compound  space group  case  theory  remark  result
cubic diamond (C)  -  complex formed by a S substitutional and a B substitutional, ground-state configuration in each charge state  hybrid DFT (HSE06)  -  change in defect formation energy at -1.5% volumetric strain under hydrostatic deformation, charge state 0 416 meV; change in defect formation energy at +1.5% volumetric strain under hydrostatic deformation, charge state 0 -408 meV; formation energy shift for q = 0 under -2% in-plane biaxial strain on (001), energetically preferred orientation 837 meV; formation energy shift for q = 0 under +2% in-plane biaxial strain on (001), energetically preferred orientation -1237 meV; change in defect formation energy at -1% strain under uniaxial stress along [110] for charge state 0, most favorable orientation 196 meV; change in defect formation energy at +1% strain under uniaxial stress along [110] for charge state 0, most favorable orientation -418 meV
cubic Mo  Im-3m, No. 229  cleavage fracture on a (100) plane decorated with Pt_Mo substitutional defects, Pt coverage 2.52 atoms nm⁻² or 1 per 4 primitive 1×1 cells, no net cell charge, cleavage through a 1.58 Å interlayer gap  PBEsol on rescaled r2SCAN geometries  not checked against measurements; may be of another magnetic state  change in rigid work of separation per Pt atom relative to the pure crystal -2.13 eV; critical stress σc for rigid cleavage, estimated at the r²SCAN peak-stress opening 37.8 GPa; estimated change in peak cohesive stress (σ_max − σ_max,pure)/σ_max,pure at the r2SCAN peak-traction opening -10.5 %
monoclinic Ga2O3  -  Os atom occupying a Ga lattice site, charge +2, spin 3/2, on the Ga site with 6 O at a mean 2.00 Å, about Cs symmetry, nucleus: Os with 6 O at 1.92 to 2.00 Å, part of the defect and with the most spin  r2SCAN on HSE06 geometries  -  Voronoi spin population of the atom 1.988 electrons
monoclinic ZrO2  -  N atom occupying an O lattice site, at the O site with 4 Zr neighbors (average distance 2.21 Å), spin moment 1 μB in the 0 charge state and 0 μB in the -1 charge state, with the 0 charge state in a metastable structure  DD-r2SCAN  one charge is never the lowest (negative U); such values missed their lab check  reorganization energy in charge state 0, from the optimized geometry of charge state -1 1.13 eV; Huang–Rhys factor on the q = 0 potential energy surface, starting from the q = -1 structure 28; effective phonon frequency ħΩ for charge state 0 in the 0/-1 configuration coordinate diagram 35 meV; reorganization energy in charge state -1, from the optimized geometry of charge state 0 1.28 eV; Huang–Rhys factor on the q = -1 potential energy surface, starting from the q = 0 structure 28; effective phonon frequency ħΩ for charge state -1 in the 0/-1 configuration coordinate diagram 41 meV
coherent epitaxial Si0.5Ge0.5 film on Si(001)  -  Ge atom (bonded to 1 Si at 2.41 Å and 2 Ge at 2.45 to 2.52 Å; 2.1 Å from the defect's centre; 6.2 Å into the Si0.5Ge0.5 from the interface) at a Si vacancy (charge -1; spin moment 1 μB; 4.9 Å into the Si0.5Ge0.5 from the interface) in a stack  PBEsol ΔSCF on HSE06 geometries  atoms' shifts narrowly missed their lab check; one small model of the interface  contribution of initial-state effects to the germanium 2p XPS shift compared with the same atom without the defect -0.48 eV; final-state (screening) contribution to the Ge 2p binding energy shift relative to the same atom in the defect-free structure -0.18 eV
interstitial molecular O2 in amorphous gallium zinc oxide (Ga:Zn = 1:1)  -  for EF at the CB minimum and a reservoir of O2 gas, at the edge of a void where it settles at charge 0 as triplet O2 with a 2.33 Å O–Zn bond, the remaining O having zero metal coordination  DD-PBE0  a learned potential made the glass; not checked against measurements, and a related check on crystals missed; without dispersion; one site in one model  defect formation energy E^f[X^q] for q = 0 0.77 eV; defect formation energy E^f[X^q] for q = -1 -1.20 eV
surface reaction C5H5* + O* → cyclo[CCHCHCHCH]* + OH* over Cu(111)  -  -  rev-vdW-DF2  not checked against measurements  ΔEr (each adsorbed species calculated separately) 0.60 eV
bilayer of GaSe-type Ga2SSe (Se-Ga-Ga-S from the bottom) on HfS2 sliding from AbC AccA to AbC BaaB stacking  -  stacking written from the bottom layer up, anion sites capitalized, lattice mismatch fully accommodated by strain  HSE06-D3(BJ) on r2SCAN+rVV10 geometries  not checked against measurements  change in the electrostatic potential jump, upper minus lower vacuum -43.4 mV; switchable vertical polarization in 2D (half the absolute difference in areal dipole density between the two states) 0.192 pC/m
c-BN  -  diffusion of the O_N-V_N complex, path: the lowest for long-range travel, charge +2  DFT (r2SCAN)  the pair may not be bound; a rival form or path lies close; not checked against measurements  activation energy for migration under hydrostatic strain, volume change -1.5% 7.113 eV; activation energy for migration under hydrostatic strain, volume change +1.5% 6.716 eV; Em at -2% biaxial (001) in-plane strain, most favourable orientation 6.608 eV; Em at +2% biaxial (001) in-plane strain, most favourable orientation 6.099 eV; migration energy at -1% strain under uniaxial stress along [110], most favorable orientation 6.765 eV; migration energy at +1% strain under uniaxial stress along [110], most favorable orientation 6.711 eV
P on Si's site with added H near the interface of SiO2 on the polar faces of 4H-SiC  -  0.8 Å into the 4H-SiC from interface 1, the Si face, (0001), of 4H-SiC against SiO2  hybrid DFT (HSE06)  one site in one model; not checked against measurements  E_bind(H) w.r.t. H_i 7.0 Å into 4H-SiC, positive if bound, EF at VBM(4H-SiC) 1.61 eV; binding energy of H (positive for bound) referenced to the H interstitial 7.0 Å deep in 4H-SiC, EF at midgap of 4H-SiC 2.24 eV
initially bare tetragonal SrTiO3(001), SrO-ended, after replacing 9.9 O per nm² by S  -  reaction O(surface) + 1/2 S2(g) → S(surface) + 1/2 O2(g), cell area 1.21 nm²  HSE06//r2SCAN+rVV10  not checked against measurements; the slab may be too thin; this coverage is unstable against its neighbours, or a lower structure was missed  average ΔE of reaction over the coverage range from zero to the present coverage 1.76 eV
an As vacancy near the interface of Al2O3 on In-terminated InAs(001)  -  5.1 Å into the InAs from interface 1, the upper cation-terminated (001) face of InAs against Al2O3, at a site bonded to 4 In  hybrid DFT (HSE06)  one site in one model; one charge is only metastable; this method missed its lab check  (-1/-2) charge transition level above the VBM of InAs 1.11 eV; EC − Et (-1/-2, InAs) -0.87 eV; trap energy ET − EV for the -1/-2 transition, with respect to the a-Al2O3 valence band 3.47 eV; depth of the (-1/-2) defect level below the conduction band edge of amorphous Al2O3 1.97 eV
gaseous GaH2(NH2)  -  name: amidodihydridogallium  binary-encounter-Bethe (BEB) theory on Hartree-Fock orbitals with an ωB97M-V threshold  this method missed its lab check  maximum total EI cross section 6.40 Å²
Ge–Ge bond-breaking reaction of NH4⁺/HF2⁻ with Ge(GeH3)3-GeH3, a cluster model for germanium, in water  -  3 additional explicit water molecules, 1 M preassociated etchant, direct pathway without adduct formation  LC-ωPBE-D3(BJ)/SMD//B3LYP-D4  this method missed its lab check; the change with temperature is unreliable; ωB97M-V's barriers for Ge and SiGe are far above those from measured etch rates  common logarithm of the transition-state theory (TST) rate per bond per second with 1 molar pre-associated etchant at 80 °C -15.8
CaF2 (111) surface  -  ligand transfer F* + Sn(acac)2 → acac* + SnF(acac), which hands acac to a top Ca atom (originally bonded to 7 F), cell area 1.52 nm²  transition-state theory on HSE06-D3(BJ)//r2SCAN+rVV10  r2SCAN+rVV10 missed its lab check on barriers; a higher saddle may lie on the way; a lower path may exist; the products lie above the transition state  common logarithm of the elementary-step rate constant in s⁻¹ at 150 °C, referenced to the adsorbed state 3.5; common logarithm of the elementary-step rate constant in s⁻¹ at 250 °C, referenced to the adsorbed state 5.2; common logarithm of the elementary-step rate constant in s⁻¹ at 350 °C, referenced to the adsorbed state 6.3
amorphous oxide of Ga and Zn in the atomic ratio 1:2  -  H atom (neighbours Zn at 1.61 Å (which has 3 O), Zn at 1.62 Å (3 O); nearest O at 2.69 and 2.83 Å) at interstitial H (charge -1; as H on metal; nearest metals Zn at 1.6 Å, Zn at 1.6 Å, Ga at 3.0 Å, Zn at 3.5 Å and Zn at 3.6 Å)  LAK on r2SCAN geometries  such values missed their lab check, which had only other elements; a learned potential made the glass; usually not the lowest form at this charge; includes a lasting rearrangement of the glass  electric quadrupole coupling constant C_Q of the ²H nucleus 0.085 MHz; quadrupolar asymmetry parameter ηQ 0.33